Calculated properties

Within optB88-vdW//rev-vdW-DF2, Ir(100): SiHOC(CF3)(CHC(CF3)(O))* -> SiOC(CF3)(CHC(CF3)(O))* + H* (remark: the same calculation in rev-vdW-DF2 missed its lab check; the barrier may be far too high, as the top wasn't joined to the reactant; no saddle, as the path falls straight to the products) is found to have a barrier along the proposed path, relative to the adsorbed reactant of 0.85 eV. H–I bond cleavage in adsorbed HI, leaving H* and I*, on CoSi2(111) with Si termination was studied in rev-vdW-DF2 (remark: this method missed its lab check; probably too high; no saddle, as the path falls straight to the products), where its barrier along the proposed path, relative to the adsorbed reactant equals 0.08 eV and its apparent barrier along the proposed path, referenced to the gas-phase reactant equals -0.22 eV. the reaction Mo(PF3)4* → Mo(PF3)3* + PF3* on Mo/Si-terminated tetragonal MoSi2(110) was studied in r2SCAN+rVV10//rev-vdW-DF2 (remark: the same calculation in rev-vdW-DF2 missed its lab check; an earlier saddle may be higher; no saddle was found on the path), where its barrier along the proposed path, relative to the adsorbed reactant equals 0.37 eV. the elementary step *Hf(NH)Br4 → *Hf(HBr)NBr3 on the Hf/N-terminated (100) surface of HfN was studied in rev-vdW-DF2 (remark: this method missed its lab check; no saddle was found on the path), where its barrier along the proposed path, relative to the adsorbed reactant equals 2.25 eV. the reaction SiH2Cl2* → SiHCl2* + H* on Si-terminated TaSi2(10-12) precovered with 7.9 Br per nm² (1.53 nm² cell) was studied in optB88-vdW//rev-vdW-DF2 (remark: the same calculation in rev-vdW-DF2 missed its lab check on clean surfaces' barriers; the surface itself rearranges; an adsorbed state may be short-lived; it may split as it lands; the layer has a lower arrangement that the search missed; the layer rearranges into a higher form than its reference, and a lower one may exist; may include a further rebuilding of the surface; the barrier may be far too high, as the top wasn't joined to the reactant; no saddle, as the path falls straight to the products), where its barrier along the proposed path, relative to the adsorbed reactant equals 1.79 eV. Within rev-vdW-DF2, the reaction Ru(acac)2(CO)2* → Ru(acac)2(CO)* + CO* on Ru(10-15) precovered with 5.9 NH per nm² (1.69 nm² cell, acac: acetylacetonate) (remark: this method missed its lab check on clean surfaces' barriers; the layer rearranges into a higher form than its reference, and a lower one may exist; the search may have missed a lower arrangement of the layer; the barrier may be far too high, as the top wasn't joined to the reactant; no saddle, as the path falls straight to the products) is found to have a barrier along the proposed path, relative to the adsorbed reactant of 0.37 eV and an apparent barrier along the proposed path, referenced to the gas-phase reactant of -1.86 eV. TiI4(ads) → TiI3(ads) + I(ads) on Ti5Si3(0001) with mixed Si/Ti termination was studied in r2SCAN+rVV10//rev-vdW-DF2 (remark: the same calculation in rev-vdW-DF2 missed its lab check; run without spin, with rev-vdW-DF2's change with spin added; the program warned about an electronic state; it probably has a faster way to split; no saddle, as the path falls straight to the products; further bonds break past the saddle; the top lies below the separated reactants or products), where its barrier along the proposed path, relative to the adsorbed reactant equals -0.11 eV and its apparent barrier along the proposed path, referenced to the gas-phase reactant equals -3.86 eV.